[r²SCAN] C8LuMo4Sc3 [R-3m, #166]: formation energy per atom = -0.4 eV per atom
[Meep, on r²SCAN] SrLaOs2Ir2Si4 [P4mm]: dense L/S contrast of the mask = 97.4 %, reticle-induced offset in best focus between two pitches = 5.7 nm
[r²SCAN] Co4Ni4Pt [I4/mmm, #139]: calculated density = 10.97 g cm⁻³, formation energy ΔEcp relative to the most competing phases = 19 meV/atom, atomization energy per atom = 4.84 eV per atom, density of states at the Fermi level = 0.79 per eV per atom
[HSEsol] Se3Te3 [R3, #146]: calculated energy band gap = 1.4 eV [expt.: Se0.5Te0.5 (alloy, P3121): optical gap = 0.75 eV (approximate, nominal composition, optical absorption)]
[r²SCAN] C2WY [Pnma, #62]: formation energy per atom = -0.4 eV per atom
[r²SCAN+rVV10] PbZrSi2Se6 [P312]: shear modulus = 13 GPa, Young modulus = 35 GPa
[r²SCAN] MgTaN2 [P63/mmc]: calculated density = 9.37 g cm⁻³, formation energy ΔEcp relative to the most competing phases = 68 meV/atom, atomization energy per atom = 6.11 eV per atom, density of states at the Fermi level = 0.22 per eV per atom
[HSEsol] Be2HP [Cmcm, #63]: calculated energy band gap = 2.1 eV
[r²SCAN+rVV10] Be3Te5 [P42/mmc]: calculated energy band gap = 0.8 eV
[HSE] CN4Si2 [Cmc21, #36]: calculated energy band gap = 5.6 eV
[Meep, on r²SCAN] pyrite-type NiS2, gap: own, wavelength: 193, period: 100, width: 30, height: 150: wire-grid polarizer extinction ratio at 193 nm = 37.0 dB, pass-axis transmittance of the wire grid at 193 nm = 24 %
[r²SCAN+rVV10] CoCu11In4S16 [P-4m2, #115]: magnetization M = 0.1 μ_B/atom
[HSE06 with spin-orbit coupling where it matters, over all directions] O6SrTa2 [P4/mmm, #123], carriers: electrons: me* = 0.44 m_e
[HSE] K2MgS2 [Ibam, #72]: formation energy per atom = -1.4 eV per atom
[derived from AMSET without the carriers' screening of phonons (r²SCAN's bands fitted to HSE06's, with spin-orbit coupling), and from the phonons' Boltzmann equation (r²SCAN)] Mg2ZnSbAs [P3m1], temperature: 300: peak dimensionless figure of merit for electron carriers at 300 K with the calculated phonon thermal conductivity κph = 0.36
[r²SCAN] GaMg3N [Pm-3m, #221]: width of the photon-energy interval showing hyperbolic behaviour = 0.00 eV, C*ab = 31, L* = 82, CIELAB red–green component = 8, b* = 30, smallest principal value of ħω_p = 5.00 eV